Crystal	Symmetry	Method	Formation energy [eV per atom]
ScNbO₄	C2/c, no. 15	r2SCAN+D3(BJ)-ATM	-3.36